{"formula": "nitrided SiO2 on the polar faces of 4H-SiC", "case": "Si atom (bonded to 1 H at 1.75 Å and 3 C at 1.82 to 1.86 Å; bonded to the added H; 6.0 Å into the 4H-SiC from the interface at the Si face (0001) of 4H-SiC) at interstitial H (charge +1; 4.5 Å into the 4H-SiC from the interface at the Si face (0001) of 4H-SiC) in a stack", "xc": "HSE06 ΔSCF", "remark": "atoms' shifts narrowly missed their lab check; one small model of the interface; the frozen core made Si's shifts 12% too large in test molecules", "Si 2p binding energy shift with respect to the same atom without the defect [eV]": 1.14}